When cubic SiC (3C, F-43m) with 3.12% of the silicon atoms replaced by sulfur (1.5×10²¹ cm⁻³) (neutral dopant in a 3m configuration, repeated periodically, cell clamped at the dopant-free r2SCAN lattice, SO coupling ignored) is calculated with HSE06 on r2SCAN geometries (remark: not checked against measurements), the calculated band gap of the undoped host is 2.223 eV.
We ran HSE06 on r2SCAN geometries on cubic SiC (3C, F-43m) with 6.25% of the carbon atoms replaced by magnesium (3.0×10²¹ cm⁻³) (neutral dopant in a 3m configuration, repeated periodically, cell clamped at the dopant-free r2SCAN lattice, SO coupling ignored) (remark: not checked against measurements) and found that its calculated band gap of the undoped host is 2.223 eV.
We ran r2SCAN on r2SCAN+rVV10 geometries on 2H-WS2 (P63/mmc) with V on 3.12% of the W sites (5.7×10²⁰ cm⁻³) (bulk layered crystal, periodic array of neutral dopants, at the undoped r2SCAN+rVV10 lattice, no spin-orbit coupling) (remark: not checked against measurements) and found that its calculated band gap of the undoped host is 1.149 eV.
We ran HSE06 on r2SCAN geometries on ZnO:Tl (P63mc, [Tl] = 2.6×10²¹ cm⁻³, 6.25% of Zn sites) (periodically repeated neutral dopants, lattice constants fixed at the undoped r2SCAN values, no SOC) (remark: not checked against measurements) and found that its calculated band gap of the undoped host is 2.514 eV.
We ran HSE06 on r2SCAN geometries on ZnO:P (P63mc, [P] = 1.2×10²¹ cm⁻³, 2.78% of Zn sites) (periodic neutral doping, host r2SCAN lattice, single mirror plane at the site, without spin-orbit coupling) (remark: not checked against measurements) and found that its calculated band gap of the undoped host is 2.514 eV.
When In-doped Zn₂SnO₄ (P₄₁₂₂), 6.25% In_Zn, 1.5×10²¹ cm⁻³ (neutral dopant in a periodic supercell, site coordinated by 6 O, undoped r2SCAN lattice parameters, site symmetry 2, without SOC) is calculated with HSE06 on r2SCAN geometries (remark: not checked against measurements), the calculated band gap of the undoped host is 3.226 eV.
When hafnium-doped InP (F-43m) with a dopant concentration of 6.1×10²⁰ atoms/cm³ (3.12% of the indium replaced) (regular array of uncharged dopant atoms, r2SCAN+rVV10-optimized cell of the undoped host, spin-orbit effects omitted) is calculated with r2SCAN (remark: not checked against measurements), the calculated band gap of the undoped host is 1.076 eV.
When nitrogen-doped CdTe (F-43m) with a dopant concentration of 4.5×10²⁰ atoms/cm³ (3.12% of the tellurium replaced) (regular array of uncharged dopant atoms, r2SCAN+rVV10-optimized cell of the undoped host, spin-orbit effects omitted) is calculated with LAK on r2SCAN geometries (remark: not checked against measurements), the calculated band gap of the undoped host is 1.411 eV.